DFT results

1. BiSbSeTe₂, isolated sheet: PBE+D3(BJ) lattice parameter a 4.221 Å, average nearest-neighbor distance ⟨d_NN⟩ 2.975 Å, vertical height h between the lowest and highest atoms 7.365 Å
2. Cu₃Ni₂Ir (P3m1, No. 156): GGA-PBE mean atomic volume 12.3 Å³ per atom
3. CdZnAgAuMg₂ (P6̄m2, No. 187), superlattice period 1 + 1: MACE-MPA-0 (machine-learned potential) stiffness matrix element C44 11.73 GPa, maximum phonon frequency at Γ (simulation cell) 272.6 cm-1, polycrystalline Poisson's ratio ν (Hill average) 0.372, longitudinal wave velocity of the polycrystalline aggregate 3.400 km/s, v_t (polycrystal) 1.537 km/s, Debye temperature (elastic) 193.7 K
4. Au₃RbPBr (P3m1, No. 156): GGA-PBE mean atomic volume 32.5 Å³ per atom
5. NbTaSc₂O₈ (Cmmm, No. 65), superlattice period 2 + 2: r²SCAN electron band mass 1.01 m0
6. Cd₄TeSSe₂ (Cm, No. 8), superlattice period 1 + 1: PET-OMat-S (machine-learned potential) maximum phonon frequency at Γ (simulation cell) 209.9 cm-1
7. Hg₂NaSr (Fm3̄m, No. 225): r²SCAN electronic density of states near the Fermi level (within about 0.4 eV) 0.717 states/eV per atom
8. ordered Zn₀.₅Hg₀.₅S (Pmn2₁, No. 31): PET-MAD-S 1.6 (machine-learned potential) formation enthalpy -0.60 eV per atom